First-principles data

Calculations on InAlBAs3 (Pmn21) with PBEsol yield a bulk modulus of 76 GPa. With PBEsol, we obtain for monoclinic In$_4$As$_2$NP (Cm, monoclinic) a lowest optical phonon at the zone centre (negative if imaginary) of 31.64 cm⁻¹. With LDA, we obtain for orthorhombic intermetallic Ta$_2$Nb$_3$Bi (Amm2, orthorhombic) (remark: doubtful: it includes the strain energy of another functional's geometry) an energy of mixing from Nb5Bi and Ta5Bi in the Cmmm structure of 23.63 meV/atom. With GFN1-xTB (tight binding), we obtain for monoclinic Ga$_2$Al$_4$PNAs$_4$ (Cm, monoclinic) (under +4.5% shear between [001] and [010]) a lowest optical phonon at the zone centre (negative if imaginary) of 53.22 cm⁻¹. Calculations on tetragonal zirconium nickel phosphide ZrNi$_2$P$_2$ (I4/mmm, tetragonal) (ε$_{biax}$ = +1% in the (100) plane, all other strains zero) with HSE06 yield a computed band gap of 0.00 eV. With PBEsol, we obtain for tetragonal Cs$_2$Mg$_2$SbBi (P4mm, tetragonal) a computed smallest direct gap of 0.776 eV. Calculations on Ag2YGaSe4 (I-4) with PBE0 yield a computed band gap of 2.88 eV. Calculations on Ga7P2As5 (R3m) with HSE06 yield a computed smallest direct gap of 1.684 eV. Calculations on tetragonal barium scandium silver oxide Ba$_2$ScAgO$_4$ (P4/mmm, tetragonal) with PBEsol yield a formation energy of -2.58 eV/atom. With PET-OMAD-S (machine-learned potential), we obtain for InBNP (R3m) a shear modulus (Hill average) of 64.51 GPa, a Young's modulus (Hill average) of 166.2 GPa, an elastic constant C11 of 231.8 GPa, an elastic constant C12 of 71.59 GPa, an elastic constant C13 of 69.52 GPa and an elastic constant C33 of 298.9 GPa. With rev-vdW-DF2, we obtain for 3R-WS$_2$ (biaxial ε$_∥$ = +4.5%, (0001) plane) an energy relative to the unstrained cell of 59.46 meV/atom and a mean in-plane stress, positive in tension of 11.19 GPa. Calculations on Zn2MgSTeSe (C2) with r2SCAN yield a hole mass (harmonic mean over directions) of 0.409 m_e. Calculations on RuLaCa2O6 (P-1) with LDA (remark: not the ground state) yield a magnetic moment of 0.30 μB/atom. Calculations on trigonal yttrium scandium indium nitride YSc$_3$In$_2$N$_6$ (P3m1, trigonal) (ε$_{biax}$ = +4.5% in the (10-10) plane, all other strains zero) with r²SCAN+D3(BJ)-ATM+SOC yield a computed band gap of 0.81 eV. With r2SCAN, we obtain for rock-salt ZrC (Fm-3m, cubic) a bulk modulus of 231 GPa. When it is measured, the bulk modulus is 223 GPa (cubic, polycrystal, 293 K). With HSE06, we obtain for rhombohedral SrGeF$_6$ (R-3, rhombohedral) an electron effective mass of 0.61 m_e.